Simulation summary

## NiZrSi$_2$(100) slab [Pmn2$_1$], 3.9 Å film
PBEsol results
workfunction: 4.43 eV

## MgCd4Se5 [I-4m2], (100) surface, 4.3 Å film
PBE+D3(BJ) results
conduction band minimum below the vacuum level: 3.41 eV